Formula & System & Functional & Remark & C_Q (e²qQ/h) of ¹⁷O [MHz] & η_Q \\
\hline
am-InGaZnO4 & O atom (bonded to 1 In, 1 Ga and 2 Zn at 1.87 to 2.18 Å), pristine structure from quench run 5 & r2SCAN & such values missed their lab check; a learned potential made the glass & -1.75 & 0.88 \\